Computed values

ZrTiSe2Te2, point defect Br_Te (site 4 of 4) in a sheet, 1 out of 12 by AM05 (remark: doubtful) => density of states within about 0.4 eV of the Fermi level 0.474 states/eV per atom
SnSi3CGe3 (Amm2), (010) surface, 16.5 Å film by DFT-r2SCAN => calculated band gap 0.00 eV